Within TASK, O interstitial near the amorphous Al$_{2}$O$_{3}$/amorphous In$_{3}$GaZn$_{2}$O$_{8}$ interface (2.6 Å into amorphous In$_{3}$GaZn$_{2}$O$_{8}$ from interface 2, bonded to 1 O + 1 Zn at charge +1 and to 1 Ga + 1 In + 1 Zn at charge -2) (remark: one site in one model; shallow levels aren't counted; its depth differs with its charge) is found to have an equilibrium charge state for E$_{F}$ = E$_{VBM}$ of a-In$_{3}$GaZn$_{2}$O$_{8}$ of 0.00 e and a stable charge state at the CBM of amorphous In$_{3}$GaZn$_{2}$O$_{8}$ of -2 e.